First-principles data

Ag2S2SeSiTeZn [P1] by revM11 -> calculated band gap 6.17 eV
GaPtZr [P63/mmc] by r2SCAN+SOC -> calculated band gap 0.00 eV